Task: estimate the r²SCAN+rVV10 result for Zn$_5$Ag (P-62m).
Answer: E$_p$,mid/E$_p$,max of the three principal plasma energies 0.75, fraction of incident solar radiation absorbed by a flat surface 27 %, luminous transmittance in daylight (10 nm film) 9 %, −ε′/ε″ (1064 nm) 1.07, reflectance at 1064 nm 80 % and variation of reflectance R with polarisation at 1064 nm 14 points

Task: estimate the r2SCAN result for Ga$_2$Ni$_3$Zr (P6/mmm).
Answer: E$_p$,mid/E$_p$,max of the three principal plasma energies 0.38, fraction of incident solar radiation absorbed by a flat surface 41 %, luminous transmittance in daylight (200 nm film) 0.00 %, −ε′/ε″ (555 nm) 0.00, reflectance at 555 nm 49 % and variation of reflectance R with polarisation at 555 nm 2 points

Q: What does r²SCAN+rVV10 give for Tl$_6$LiNa$_{12}$ (R-3)?
A: The E$_p$,mid/E$_p$,max of the three principal plasma energies is 1, the fraction of incident solar radiation absorbed by a flat surface is 34 %, the luminous transmittance in daylight (10 nm film) is 33 %, the −ε′/ε″ (1064 nm) is 0.29, the reflectance at 1064 nm is 65 % and the variation of reflectance R with polarisation at 1064 nm is 8 points.

Task: estimate the r2SCAN result for Sr$_2$Li$_2$Ge$_3$ (Cmcm).
Answer: E$_p$,mid/E$_p$,max of the three principal plasma energies 0.76, fraction of incident solar radiation absorbed by a flat surface 61 %, luminous transmittance in daylight (10 nm film) 44 %, −ε′/ε″ (633 nm) 0.00, reflectance at 633 nm 29 % and variation of reflectance R with polarisation at 633 nm 15 points

Task: estimate the r2SCAN result for Sc3AlSi2 (Cmcm).
Answer: E$_p$,mid/E$_p$,max of the three principal plasma energies 0.68, fraction of incident solar radiation absorbed by a flat surface 51 %, luminous transmittance in daylight (10 nm film) 28 %, −ε′/ε″ (633 nm) 0.00, reflectance at 633 nm 43 % and variation of reflectance R with polarisation at 633 nm 2 points

Q: What does r2SCAN give for W2B (I4/mcm)?
A: The E$_p$,mid/E$_p$,max of the three principal plasma energies is 0.88, the fraction of incident solar radiation absorbed by a flat surface is 41 %, the luminous transmittance in daylight (200 nm film) is 0.00 %, the −ε′/ε″ (555 nm) is 0.00, the reflectance at 555 nm is 49 % and the variation of reflectance R with polarisation at 555 nm is 12 points.

Task: estimate the r2SCAN result for Al$_4$CoFe$_3$ (P4/mmm).
Answer: E$_p$,mid/E$_p$,max of the three principal plasma energies 1, fraction of incident solar radiation absorbed by a flat surface 49 %, luminous transmittance in daylight (10 nm film) 23 %, −ε′/ε″ (633 nm) 0.00, reflectance at 633 nm 54 % and variation of reflectance R with polarisation at 633 nm 3 points

Task: estimate the r2SCAN result for Hf2Sn (P63/mmc).
Answer: E$_p$,mid/E$_p$,max of the three principal plasma energies 0.62, fraction of incident solar radiation absorbed by a flat surface 42 %, luminous transmittance in daylight (10 nm film) 24 %, −ε′/ε″ (633 nm) 0.00, reflectance at 633 nm 54 % and variation of reflectance R with polarisation at 633 nm 7 points

Q: What does r2SCAN give for Nb2AlC MAX phase (P63/mmc)?
A: The E$_p$,mid/E$_p$,max of the three principal plasma energies is 1, the fraction of incident solar radiation absorbed by a flat surface is 48 %, the luminous transmittance in daylight (10 nm film) is 31 %, the −ε′/ε″ (633 nm) is 0.00, the reflectance at 633 nm is 49 % and the variation of reflectance R with polarisation at 633 nm is 3 points.

Q: What does r2SCAN give for AlTh (Cmcm)?
A: The E$_p$,mid/E$_p$,max of the three principal plasma energies is 0.64, the fraction of incident solar radiation absorbed by a flat surface is 38 %, the luminous transmittance in daylight (10 nm film) is 15.9 %, the −ε′/ε″ (555 nm) is 0.21, the reflectance at 555 nm is 62 % and the variation of reflectance R with polarisation at 555 nm is 2 points.

Task: estimate the r2SCAN result for WTi$_3$N$_4$ (Pm-3m).
Answer: E$_p$,mid/E$_p$,max of the three principal plasma energies 1, fraction of incident solar radiation absorbed by a flat surface 16 %, luminous transmittance in daylight (10 nm film) 52 %, −ε′/ε″ (633 nm) 4.12, reflectance at 633 nm 90 % and variation of reflectance R with polarisation at 633 nm 0 points

Task: estimate the r2SCAN result for Heusler MnPd$_2$Ge (Fm-3m).
Answer: E$_p$,mid/E$_p$,max of the three principal plasma energies 1, fraction of incident solar radiation absorbed by a flat surface 40 %, luminous transmittance in daylight (10 nm film) 48 %, −ε′/ε″ (633 nm) 0.31, reflectance at 633 nm 49 % and variation of reflectance R with polarisation at 633 nm 0 points